Calculated properties

[HSE06] CoGaGeSc2 (space group C2/m, No. 12): formation energy from the elements = -0.61 eV per atom
[HSE06] As3Ga2In3Sb2 (space group Imm2, No. 44): calculated Eg^dir = 0.198 eV